When Re4SSeTe6 [P3m1] is calculated with rev-vdW-DF2, the D_calc is 9.402 g/cm³, the average distance from each atom to its closest neighbor is 2.628 Å, the a-axis lattice constant is 3.549 Å, the lattice parameter c is 26.25 Å and the avg. NN distance at the Re site (6 neighbors) is 2.647 Å.